crystal & space group & method & result \\
\hline
SrMgCdCl$_{6}$ & P$\bar{3}$1c, #163 & r²SCAN+rVV10 & effective hole mass parallel to the ab plane 5.8 m0; hole effective mass along the c axis 12 m0 \\
CsCuZnSe2 & Cmme & r²SCAN+rVV10 & hole mass along the a-axis 1.1 m0; b-axis hole effective mass 1.5 m0; hole effective mass along the c axis 5.3 m0 \\
Li$_{4}$PuO$_{4}$ & C2/m, #12 & r2SCAN & m$_{h}$* (12° from c*) 9.0 m0; b-axis hole effective mass 46 m0 \\
Cs3Er3US8 & R-3m & r²SCAN+rVV10 & effective hole mass parallel to the ab plane 10 m0 \\
C$_{12}$H$_{10}$Br$_{2}$Te & I4$_{1}$, #80 & r²SCAN+rVV10 & effective hole mass parallel to the ab plane 2.0 m0; hole effective mass along the c axis 7.6 m0 \\
TaMo$_{2}$O$_{8}$ & Cm, #8 & r²SCAN+U & hole effective mass at 8° from the a axis 2.0 m0; b-axis hole effective mass 3.3 m0; m$_{h}$* (8° from c*) 7.4 m0 \\
ordered Cs$_{0.25}$Rb$_{0.25}$K$_{0.5}$H & I4/mmm, #139 & r²SCAN+rVV10 & effective hole mass parallel to the ab plane 0.79 m0; hole effective mass along the c axis 2.0 m0 \\
AcCO & C2/m, #12 & r2SCAN & hole mass along an axis tilted 19° from [10$\bar{1}$] 0.76 m0; hole mass along an axis tilted 21° from [101] 6.2 m0; b-axis hole effective mass 6.5 m0 \\
RbAuBr$_{2}$Cl & I4/mmm, #139 & r²SCAN+rVV10 & effective hole mass parallel to the ab plane 0.10 m0; hole effective mass along the c axis 0.93 m0 \\
columbite ferrous niobate & - & r²SCAN+U & hole effective mass along the c axis 7.6 m0 \\
PbPtTiO6 & P-31c & r2SCAN & effective hole mass parallel to the ab plane 5.0 m0; hole effective mass along the c axis 1.5 m0 \\
Cs2Li4SbAs & Pmm2 & r²SCAN+rVV10 & hole mass along the a-axis 0.22 m0; b-axis hole effective mass 0.82 m0; hole effective mass along the c axis 21 m0 \\
Na$_{4}$RhPu$_{3}$S$_{8}$ & R$\bar{3}$m, #166 & r2SCAN & effective hole mass parallel to the ab plane 41 m0 \\
Zn$_{2}$(BO$_{3}$)(OH)·H$_{2}$O & P1, #1 & r²SCAN+rVV10 & hole effective mass at 12° from the a axis 1.1 m0; hole mass 12° off the (010) normal 2.0 m0; m$_{h}$* (4° from c*) 16 m0 \\
phosphoryl nitride & P3$_{2}$, #145 & r2SCAN & effective hole mass parallel to the ab plane 4.9 m0; hole effective mass along the c axis 1.9 m0 \\
MgCrF$_{4}$ & C2/c, #15 & r²SCAN+U & hole band mass in a direction inclined at 19° to [001] 24 m0; b-axis hole effective mass 26 m0; effective hole mass along a direction tilted 19° from the normal to the b–c plane 49 m0 \\
K3TmF6 & P21/c & r2SCAN & effective mass of holes along c* 15 m0; b-axis hole effective mass 29 m0 \\
GeB2S4 & Cccm & r2SCAN & hole mass along the a-axis 0.38 m0; hole effective mass along the c axis 0.44 m0; b-axis hole effective mass 4.0 m0 \\
Li$_{3}$CuNb$_{4}$O$_{12}$ & P1, #1 & r2SCAN & hole effective mass at 2° from the a axis 3.4 m0; hole mass along an axis tilted 26° from [01$\bar{1}$] 44 m0 \\
Cs2NiMoSe4 & Fddd & r²SCAN+rVV10 & hole mass along the a-axis 1.5 m0; b-axis hole effective mass 4.3 m0; hole effective mass along the c axis 29 m0 \\
K3NaCr2Cl9 & P-3m1 & r²SCAN+U+rVV10 & effective hole mass parallel to the ab plane 1.8 m0; hole effective mass along the c axis 2.1 m0 \\
CsNd(SeO$_{3}$)$_{2}$ & C2/c, #15 & r2SCAN & hole effective mass at 5° from the a axis 1.6 m0; b-axis hole effective mass 7.0 m0; m$_{h}$* (5° from c*) 22 m0 \\
Na$_{5}$AsS$_{4}$Cl$_{2}$ & Amm2, #38 & r²SCAN+rVV10 & b-axis hole effective mass 0.85 m0; hole effective mass along the c axis 2.5 m0; hole mass along the a-axis 26 m0 \\
NZP-type rubidium zirconium phosphate & - & r2SCAN & effective hole mass parallel to the ab plane 2.4 m0; hole effective mass along the c axis 6.4 m0 \\